Computed values

## Cs2PbUS4 (#10)
r²SCAN+rVV10 results
average Cs Bader charge: 0.79 e
average Pb Bader charge: 1.06 e
average U Bader charge: 2.12 e
average S Bader charge: -1.19 e

## PbBiO2(NO3) (#8)
r²SCAN+rVV10 results
average Pb Bader charge: 1.44 e
average Bi Bader charge: 1.95 e
average N Bader charge: 0.89 e
average O Bader charge: -0.86 e

## Ba2Pt4AgZn3 (#115)
r2SCAN results
average Ba Bader charge: 1.32 e
average Pt Bader charge: -0.94 e
average Ag Bader charge: -0.03 e
average Zn Bader charge: 0.38 e

## Pd3Pt3Zn (#176)
r2SCAN results
average Pd Bader charge: -0.04 e
average Pt Bader charge: -0.18 e
average Zn Bader charge: 0.65 e